formula, symmetry, system, functional, result
Mg8LaAg4, I4/mmm, "Pb_Ag defect, 25% Pb-doped", HSE, density of states within about 0.4 eV of the Fermi level 0.361 states/eV per atom
IrCo5Al6(010) surface, Cmmm, slab thickness = 6.1 Å, PET-OMat-S (machine-learned potential), surface energy 2.13 J/m²
K2CuPbN6O12, Fmmm, "neutral K vacancy, 44-atom cell", GGA-PBEsol, mean outward shift of the defect site's first shell of neighbours 0.163 Å; largest shift of a host atom 0.247 Å
Pt9ZnIn2, P4/mmm, "Ag_In defect, site fraction 1/4", r²SCAN, lattice constant a 3.972 Å; lattice constant c 11.89 Å; mean distance from the doped site to its 12 nearest neighbours 2.829 Å; change in volume per atom -0.496 %
Mg6InGa5, C2/m, -, r2SCAN+D3(BJ)-ATM, density of states within about 0.4 eV of the Fermi level 0.317 states/eV per atom
FeNi5, Pmmm, -, GGA-PBEsol, formation energy -0.03 eV per atom
IrCo4Ni3, P3m1, "(11-20) surface, 6.3 Å film", r²SCAN, surface energy 2.43 J/m²
NbPd8, I4/mmm, "(100) surface, 4.1 Å film", r²SCAN, density of states within about 0.2 eV of the Fermi level 1.217 states/eV per atom